- amorphous-phase Ga2O3, Ga atom (bonded to 4 O; 1.94 Å from the defect) at an O vacancy (charge 0; the missing O was bonded to 3 Ga; nearest metals Ga at 1.6 Å, Ga at 1.6 Å, Ga at 1.9 Å, Ga at 3.4 Å and Ga at 3.5 Å): r2SCAN (remark: such values missed their lab check; a learned potential made the glass) quadrupole coupling C_Q of ⁷¹Ga -22.1 MHz, field-gradient asymmetry η 0.29
- amorphous indium gallium oxide with an atomic In:Ga ratio of 1:2, Ga atom (bonded to 4 O; 3.50 Å from the defect) at interstitial H (charge -1; as H on metal; nearest metals Ga at 1.8 Å, In at 1.9 Å, In at 2.7 Å, Ga at 2.9 Å and Ga at 3.4 Å): LAK on r2SCAN geometries (remark: such values missed their lab check; a learned potential made the glass; usually not the lowest form at this charge; the sign means little, as η is near 1) quadrupole coupling C_Q of ⁷¹Ga 20.5 MHz
- amorphous oxide with a metal composition of In:Ga:Zn = 2:2:1, Ga atom (bonded to 4 O at 1.80 to 1.89 Å) (the higher in coupling of 2 such), defect-free, melt-quenched sample 2: HSE06 on r2SCAN geometries (remark: such values missed their lab check; a learned potential made the glass) quadrupole coupling C_Q of ⁷¹Ga -20.2 MHz
- amorphous-phase InGaZnO4, Ga atom (bonded to 4 O; 2.64 Å from the defect) at interstitial H (charge +1; as a hydroxyl; nearest metals Ga at 2.5 Å, Ga at 2.6 Å, In at 2.6 Å, Ga at 2.9 Å and Zn at 3.1 Å): r2SCAN (remark: such values missed their lab check; a learned potential made the glass) quadrupole coupling C_Q of ⁷¹Ga 19.0 MHz, field-gradient asymmetry η 0.67
- amorphous In-Ga-Zn oxide (In:Ga:Zn = 1:4:1), Ga atom (neighbours O at 1.79, 1.89, 1.95, 2.04 and 2.18 Å; nearest metal Ga at 2.96 Å; 2.4 Å from the defect) at interstitial H (charge +1; as a hydroxyl; nearest metals Ga at 2.4 Å, Ga at 2.5 Å, Ga at 2.6 Å, Ga at 2.6 Å and In at 2.7 Å): LAK on r2SCAN geometries (remark: such values missed their lab check; a learned potential made the glass) quadrupole coupling C_Q of ⁷¹Ga -22.8 MHz, field-gradient asymmetry η 0.75
- amorphous oxide with a metal composition of In:Ga:Zn = 2:1:1, Ga atom (bonded to 4 O; to 5 O without the defect; 3.64 Å from the defect) at interstitial H (charge -1; as a hydroxyl; nearest metals Ga at 2.4 Å, Ga at 2.7 Å, In at 2.7 Å, Ga at 2.8 Å and Ga at 3.1 Å): LAK on r2SCAN geometries (remark: such values missed their lab check; a learned potential made the glass; the structure isn't a minimum in HSE06; it may ionize in a larger cell; metals trap two of the electrons, and in HSE06 such forms are almost never as stable as charge +1) quadrupole coupling C_Q of ⁷¹Ga 20.0 MHz
- amorphous In-Ga-Zn oxide (In:Ga:Zn = 2:1:2), Ga atom (bonded to 4 O; to 5 O without the defect; 2.08 Å from the defect) at an O vacancy (charge +2; the missing O was bonded to 2 In, 1 Ga and 1 Zn; nearest metals Ga at 2.1 Å, Zn at 2.4 Å, In at 2.4 Å, In at 2.6 Å and Ga at 3.2 Å): HSE06 on r2SCAN geometries (remark: such values missed their lab check; a learned potential made the glass; the sign means little, as η is near 1) quadrupole coupling C_Q of ⁷¹Ga -22.4 MHz
- amorphous indium gallium oxide with an atomic In:Ga ratio of 1:1, Ga atom (bonded to 4 O at 1.80 to 1.93 Å), defect-free, melt-quenched sample 2: LAK on r2SCAN geometries (remark: such values missed their lab check; a learned potential made the glass; the sign means little, as η is near 1) quadrupole coupling C_Q of ⁷¹Ga -22.1 MHz
- amorphous oxide with a metal composition of In:Ga:Zn = 4:2:3, Ga atom (bonded to 4 O; 2.62 Å from the defect) at interstitial H (charge +1; as a hydroxyl; nearest metals Zn at 2.4 Å, Zn at 2.5 Å, Ga at 2.6 Å, In at 2.7 Å and In at 2.8 Å): r2SCAN (remark: such values missed their lab check; a learned potential made the glass) quadrupole coupling C_Q of ⁷¹Ga 9.8 MHz, field-gradient asymmetry η 0.31
- amorphous gallium zinc oxide with an atomic Ga:Zn ratio of 5:1, Ga atom (neighbours O at 1.88, 1.91, 2.04 and 2.07 Å; H at 1.59 Å; nearest metal Ga at 2.90 Å; 1.58 Å from the defect) at an O vacancy holding one H (charge -1; as H on metal; the missing O was bonded to 3 Ga; nearest metals Ga at 1.5 Å, Ga at 1.7 Å, Ga at 1.9 Å, Ga at 3.3 Å and Ga at 3.5 Å): r2SCAN (remark: such values missed their lab check; a learned potential made the glass; metals trap two of the electrons, and in HSE06 such forms are almost never as stable as charge +1) quadrupole coupling C_Q of ⁷¹Ga -23.4 MHz, field-gradient asymmetry η 0.69
- amorphous Ga-Zn oxide (Ga:Zn = 2:1), Ga atom (bonded to 4 O at 1.82 to 1.87 Å) (the lower in coupling of 2 such), defect-free, quenched sample 1: HSE06 on r2SCAN geometries (remark: such values missed their lab check; a learned potential made the glass) quadrupole coupling C_Q of ⁷¹Ga 14.7 MHz
- amorphous oxide with a metal composition of In:Ga:Zn = 2:3:1, Ga atom (bonded to 4 O at 1.80 to 1.93 Å), defect-free, melt-quenched sample 2: r2SCAN (remark: such values missed their lab check; a learned potential made the glass) quadrupole coupling C_Q of ⁷¹Ga 23.3 MHz, field-gradient asymmetry η 0.66
- amorphous oxide with a metal composition of In:Ga:Zn = 1:3:6, Ga atom (bonded to 4 O; 3.10 Å from the defect) at interstitial H (charge +1; as a hydroxyl; nearest metals Ga at 2.4 Å, In at 2.6 Å, In at 2.6 Å, Zn at 2.7 Å and Zn at 2.9 Å): r2SCAN (remark: such values missed their lab check; a learned potential made the glass) quadrupole coupling C_Q of ⁷¹Ga 19.8 MHz, field-gradient asymmetry η 0.69
- amorphous In-Ga oxide (In:Ga = 2:1), Ga atom (bonded to 5 O at 1.84 to 2.00 Å), defect-free, quenched sample 2: LAK on r2SCAN geometries (remark: such values missed their lab check; a learned potential made the glass) quadrupole coupling C_Q of ⁷¹Ga 9.8 MHz
- amorphous gallium zinc oxide with an atomic Ga:Zn ratio of 1:1, Ga atom (bonded to 4 O; 3.86 Å from the defect) at an O vacancy holding two H (charge +2; as one H on metal and a hydroxyl; the missing O was bonded to 2 Ga and 1 Zn; nearest metals Ga at 1.7 Å, Ga at 2.1 Å, Zn at 2.2 Å, Zn at 3.3 Å and Zn at 3.5 Å): HSE06 on r2SCAN geometries (remark: such values missed their lab check; a learned potential made the glass; the sign means little, as η is near 1) quadrupole coupling C_Q of ⁷¹Ga -14.6 MHz
- amorphous oxide with a metal composition of In:Ga:Zn = 1:3:2, Ga atom (bonded to 4 O at 1.82 to 1.86 Å), defect-free, melt-quenched sample 3: r2SCAN with semicore states (remark: such values missed their lab check; a learned potential made the glass) quadrupole coupling C_Q of ⁷¹Ga -14.8 MHz
- amorphous oxide with a metal composition of In:Ga:Zn = 4:1:1, Ga atom (neighbours O at 1.83, 1.84 and 1.91 Å; H at 1.57 Å; nearest metal Ga at 2.98 Å; 1.57 Å from the defect) at an O vacancy holding one H (charge -1; as H on metal; the missing O was bonded to 2 In and 1 Ga; nearest metals In at 1.7 Å, In at 1.8 Å, In at 2.1 Å, In at 3.0 Å and In at 3.6 Å): HSE06 on r2SCAN geometries (remark: such values missed their lab check; a learned potential made the glass; it may ionize in a larger cell; metals trap two of the electrons, and in HSE06 such forms are almost never as stable as charge +1) quadrupole coupling C_Q of ⁷¹Ga 19.2 MHz, field-gradient asymmetry η 0.79
- amorphous oxide with a metal composition of In:Ga:Zn = 1:1:2, Ga atom (with a share of the trapped electrons; neighbours O at 1.87, 1.88 and 1.89 Å; nearest metal Ga at 2.55 Å; 1.83 Å from the defect) at an O vacancy (charge 0; the missing O was bonded to 2 Ga and 1 Zn; nearest metals Ga at 1.5 Å, Ga at 1.8 Å, Ga at 3.2 Å, Zn at 3.3 Å and Zn at 3.4 Å): HSE06 on r2SCAN geometries (remark: such values missed their lab check; a learned potential made the glass; includes a lasting rearrangement of the glass) quadrupole coupling C_Q of ⁷¹Ga 12.8 MHz, field-gradient asymmetry η 0.38
- amorphous oxide with a metal composition of In:Ga:Zn = 1:2:1, Ga atom (bonded to 4 O; 3.95 Å from the defect) at an O vacancy (charge 0; the missing O was bonded to 3 In; nearest metals In at 1.8 Å, In at 2.0 Å, In at 2.6 Å, Ga at 3.4 Å and Ga at 4.0 Å): LAK on r2SCAN geometries (remark: such values missed their lab check; a learned potential made the glass; includes a lasting rearrangement of the glass) quadrupole coupling C_Q of ⁷¹Ga -9.5 MHz
- amorphous indium gallium oxide with an atomic In:Ga ratio of 1:5, Ga atom (bonded to 5 O; 3.46 Å from the defect) at interstitial H (charge +1; as a hydroxyl; nearest metals Ga at 2.3 Å, Ga at 2.6 Å, Ga at 2.6 Å, Ga at 2.7 Å and Ga at 2.9 Å): LAK on r2SCAN geometries (remark: such values missed their lab check; a learned potential made the glass) quadrupole coupling C_Q of ⁷¹Ga 22.0 MHz
- amorphous oxide with a metal composition of In:Ga:Zn = 3:1:2, Ga atom (bonded to 4 O at 1.81 to 1.85 Å), defect-free, melt-quenched sample 4: HSE06 on r2SCAN geometries (remark: such values missed their lab check; a learned potential made the glass) quadrupole coupling C_Q of ⁷¹Ga 10.1 MHz